crystal, system, functional, remark, result
a free-standing (101) film of 6 cation layers cut from tetragonal (P42/nmc) ZrO2, "indexed on a 3.6 × 3.6 × 5.2 Å cell, with 2 H2O taken up on each face, doped with 1 Al for Zr and 1 interstitial H per 45 Å² cell, dopants in the second cation layer", LDA on r²SCAN+rVV10 geometries, not checked against measurements, solution energy (taking up corundum and H2O and giving off monoclinic ZrO2) 0.366 eV per Al
freestanding anatase (I41/amd) TiO2 (101) slab with 6 cation layers, "unpassivated slab, 2×1 in-plane supercell, 1 Al in place of Ti and 1 H interstitial per 39 Å², dopants in the outermost cation plane", r²SCAN+rVV10, not checked against measurements, solution energy (taking up corundum and H2O and giving off rutile TiO2) -0.350 eV per Al; change on doping in the vacuum-level step (face near the dopants minus far face) -0.56 eV